DFT results

[r2SCAN] AlCl4Cu (space group P2/m, #10), +2.4% [100] uniaxial strain (remark: doubtful): mh* (harmonic average over directions) = 5.128 mₑ
[PBE+D3(BJ)] S4Se2Zr3 (space group P-1, #2): calculated VBM–CBM gap = 0.39 eV